(101) surface of α-cristobalite SiO2 with 4.9 Q³ silanols per nm², reaction Ta-O-H* + TiCl4 → Ta-O-TiCl3* + HCl (next cycle's ligand exchange; following O-H* + TaCl5 → O-TaCl4* + HCl and then O-TaCl4* + H2O → O-TaCl3(OH)* + HCl and then O-TaCl3(OH)* + H2O → O-TaCl2(OH)2* + HCl and then O-TaCl2(OH)2* + H2O → O-TaCl(OH)3* + HCl and then O-TaCl(OH)3* + H2O → O-Ta(OH)4* + HCl; the grafted Ta is bonded to one O and one OH of the surface), cell area 1.63 nm² | r2SCAN+rVV10 | length of the new Ti-O bond in the product 1.82 Å